Co3CuGa (P213) was studied in GGA-PBE, where its volume equals 11.9 Å³ per atom.